Computed values

When the reaction Zr(CH3CN)* + CH3CN(g) → Zr(CH3CN)2* at the added Zr atom (originally bonded to 6 F) on β-ZrF₄(100) with one added ZrF₄ unit (cell area 1.54 nm²) is calculated with rev-vdW-DF2//r²SCAN+rVV10 (remark: not checked against measurements), the ΔE_rxn for the ligand-uptake step is -0.96 eV.
When the reaction Zr(tfac)* + F* + Htfac(g) → Zr(tfac)2* + HF(g) (tfac = trifluoroacetylacetonate) at a top Zr atom (originally bonded to 6 F; already out on the surface, 6.4 Å from its lattice site) on ZrO₂(-111) (monoclinic, fluorinated surface, 18.0 F/nm²) (1.33 nm² cell of a rebuilt version of the surface) is calculated with rev-vdW-DF2//r²SCAN+rVV10 (remark: not checked against measurements; crowded by its periodic images; the surface has many rebuilt forms, and lower ones may exist; the surface is metastable, as it has a lower form), the ΔE_rxn for the ligand-uptake step is -0.41 eV.
We ran HSE06-D3(BJ)//r²SCAN+rVV10 on the reaction Sc* + F* + iPrOH(g) → Sc(OiPr)* + HF(g) at a top Sc atom (originally bonded to 5 F) on ScF₃(100) at its fivefold site (cell area 1.62 nm²) (remark: not checked against measurements; includes a rearrangement of the surface) and found that its ΔE_rxn for the ligand-uptake step is 0.26 eV.
When the reaction Si(CH3COO)3* + CH3COOH(g) → Si(CH3COO)4* + H* (on O) at a top Si atom (originally bonded to 4 O) on a-SiO₂ with 1.4 free OH/nm² (cell area 1.45 nm²) is calculated with ωB97M-V//r²SCAN+rVV10 (remark: not checked against measurements; a state may be metastable; another Si also takes a fifth neighbour, which the equation doesn't show; one patch of a glass that a learned potential made; the site is in a strained three-membered ring; the surface is metastable, as it has a lower form), the ΔE_rxn for the ligand-uptake step is -0.61 eV.